DFT results

orthorhombic niobium molybdenum oxide Nb₂MoO₈ (100) surface (space group #63) by r²SCAN+rVV10 (remark: about 1.0 eV less on a face of like energy; a learned potential puts a cut that couldn't be used 0.06 J/m² lower; the crystal distorts in a learned potential) -> ionisation potential from a semi-local functional 8.02 eV, electron affinity at the semilocal level 6.50 eV
rhombohedral sodium lithium titanium chloride NaLiTiCl₆ (0001) surface (space group #148) by r²SCAN+rVV10 -> ionisation potential from a semi-local functional 8.26 eV, electron affinity at the semilocal level 5.57 eV
CsPrTeBr2 (space group Pnma), (101) surface, against: GaAs by r²SCAN+rVV10 (remark: 4f levels left out) -> ionisation potential from a semi-local functional 5.32 eV, electron affinity at the semilocal level 3.09 eV
tetragonal ordered Ba₀.₂Sr₀.₈O (001) surface (space group #87) by r²SCAN+rVV10 -> ionisation potential from a semi-local functional 3.49 eV, electron affinity at the semilocal level 0.49 eV